With revPBE+D3(BJ), we obtain for AlInGaAs3 in Cc a computed bandgap of 0.70 eV.
With PBE, we obtain for Mg2CdPr intermetallic in Fm-3m a formation enthalpy of -0.16 eV per atom.
With MACE-MPA-0 (machine-learned potential), we obtain for Pb substituting for Ga in GaAl3P2As2 in Pm (1 in 4) a substitution energy E_sub of 1.71 eV.
Calculations on a Si substitutional on Ge (8-fold site) in cobalt germanide (Co3Ge2) in P-6m2 (on 1 of 12 sublattice sites) with PBE yield a density of electronic states g(E) within roughly 0.4 eV on either side of the Fermi level of 1.038 states/eV per atom, a near-EF spin polarization of -41.24 %, a total magnetization of the cell of 12.74 Bohr magnetons and a maximum atom-resolved spin moment of 0.905 Bohr magnetons.